{"compound": "Ba2SrUO6", "space_group": "Fm-3m, no. 225", "method": "HSE06", "enthalpy of formation [eV atom⁻¹]": -3.1, "measured": "Ba2SrUO6 (perovskite type): formation enthalpy = -3257.3 kJ/mol (298.15 K, solution calorimetry)"}
{"compound": "Sr3Mg3SeTeS4", "space_group": "C2, no. 5", "method": "PBEsol", "enthalpy of formation [eV atom⁻¹]": -1.6}
{"compound": "Ta2Re", "space_group": "I4/mmm, no. 139", "method": "SevenNet-0 (machine-learned potential)", "enthalpy of formation [eV atom⁻¹]": -0.3}
{"compound": "NbWS3Se", "space_group": "R3m, no. 160", "method": "r²SCAN+D3(BJ)", "remark": "doubtful: it includes the strain energy of another functional's geometry", "enthalpy of formation [eV atom⁻¹]": -1.0}